First-principles data

With DFT-LDA, we obtain for InAlS3 [R32, rhombohedral] an elastic constant C33 of 150.6 GPa, an elastic constant C44 of 33.14 GPa, a highest zone-centre vibration of the computed cell of 378.8 cm⁻¹, a Poisson's ratio (Hill average) of 0.323, a longitudinal speed of sound in a polycrystal of 5.953 km/s and a transverse speed of sound in a polycrystal of 3.046 km/s.
Calculations on YScInN3 [Imm2] with PET-OMAD-S (machine-learned potential) (remark: without LO-TO splitting) yield a top optical phonon of 534 cm-1.
Calculations on Al-site Sn (SnAl) in yttrium monoaluminate [R32, rhombohedral] (1 out of 8) with r2SCAN+D3(BJ)-ATM yield a theoretical widest gap near the Fermi level of 2.370 eV and a theoretical gap between filled and empty levels of 0.611 eV.
Calculations on Mg2SnSiO6 [R3, rhombohedral] with DFT (PBEsol) yield a mean electron mass of 0.37 m_e.
With EAM (force field), we obtain for Fe2NiPt5 [I4/mmm, tetragonal] a volume of 13.4 Å³/atom.
Calculations on the (11-20) surface plane of CoCuGa3 [P3m1, trigonal] (6.2 Å thick film) with DFT (PBEsol) yield a work function of 4.80 eV.
Calculations on the (10-10) surface of CrPtTe4 [P-3m1] (3.4 Å film) with DFT (PBEsol) yield a surface energy of 0.50 J/m2.
With DFT (PBEsol), we obtain for Al-site Zn (ZnAl) (site 1 of 2) in D022 tantalum trialuminide (dopant: Zn, 6.67%) a lattice constant a of 3.825 Å, a lattice constant c of 8.516 Å, a mean distance from the doped site to its 12 nearest neighbours of 2.804 Å and a change in volume per atom of -0.154 %.
With DFT (PBEsol), we obtain for a neutral native O interstitial (O_i) in InCuGa2O4 [P-6m2, hexagonal] (relative to the pure elements, supercell of 32 atoms) a defect formation energy of -0.61 eV.
With DFT (PBE), we obtain for LaY [P3m1, trigonal] a lowest optical phonon at the zone centre (negative if imaginary) of 38.74 cm⁻¹.
Calculations on In2GeSiO7 [Cm, monoclinic] with r2SCAN meta-GGA yield a lattice constant a of 6.656 Å, a lattice constant b of 8.747 Å and a lattice constant c of 4.838 Å.
With LAK, we obtain for the (110) surface of SrCaTe2 [P4/mmm] (9.7 Å film) an electron affinity of 2.39 eV.
With r2SCAN meta-GGA, we obtain for a neutral Ni vacancy defect (VNi) in MnFePtNi [P4mm, tetragonal] (supercell of 32 atoms) a density of states within about 0.4 eV of the Fermi level of 0.570 states/eV per atom, a spin polarisation near the Fermi level of -44.39 %, a net spin moment of the cell of 62.48 μB and a largest spin moment on one atom of 3.753 μB.
Calculations on the (10-10) surface plane of wurtzite carborundum (slab thickness 10.7 Å, H-passivated) with r2SCAN+D4 yield a theoretical smallest direct gap of 3.500 eV. Experimentally, bulk SiC (cubic, F-43m) has a smallest direct gap of 6.0 eV (300 K).
Calculations on I substituting for Se (next to 3 Mo) in WMoS2Se2 [P3m1] (1 in 8) with MACE-MPA-0+D3(BJ) (machine-learned potential) yield a substitution energy of 0.84 eV.
With DFT (PBEsol), we obtain for the (001) surface plane of Ba2ZnO3 [C2/c, monoclinic] (18.7 Å thick film) a surface energy of 0.78 J/m2.
Calculations on a (110)-oriented film of magnesium monoxide (≈12 Å thick, Mg → Cu substitution at the outermost Mg sites) with DFT (PBEsol) yield a mean distance to the nearest neighbour of 2.051 Å, a height between the outermost atoms of 10.27 Å and a distance from a replaced site to the nearest atom of the rest of the film of 2.031 Å.
With r2SCAN meta-GGA, we obtain for the (11-20) surface plane of ZnAl3C3 [R3m, rhombohedral] (6.8 Å thick film) a work function of 4.95 eV.
Calculations on the (001) surface plane of β-ruthenium tetraphosphide [P-1, triclinic] (11.7 Å thick film) with DFT (PBEsol) (remark: doubtful: it includes the strain energy of another functional's geometry) yield a surface energy of 1.67 J/m2.
With PBE+D3, we obtain for a neutral N vacancy defect (VN) in InGaNSb [R3m, rhombohedral] (supercell of 28 atoms) a density of states within about 0.4 eV of the Fermi level of 0.210 states/eV per atom.
Calculations on MgZn3Ge2Si2N8 [P1, triclinic] with DFT-LDA yield a theoretical band gap of 3.20 eV.
With DFT (PBEsol), we obtain for the (110) surface plane of B2 caesium chloride (17.2 Å thick film) an electron affinity of 0.92 eV.
Calculations on the (110) surface plane of ordered Sc0.75In0.25N [P4/mmm, tetragonal] (9.0 Å thick film) with DFT (PBEsol) yield an electron affinity of 2.95 eV.
With DFT-LDA, we obtain for the (001) surface plane of rutile-type silicon(IV) oxide (4.0 Å thick film) a surface energy of 3.48 J/m2. Measurements on SiO2 (phase not stated) find a mean surface energy of 0.287 J/m².